compound	symmetry	theory	total magnetic moment per atom [μB per atom]
CdClF	P4/nmm	r2SCAN meta-GGA	0.0
WS4	Cm	r2SCAN+D4	0.0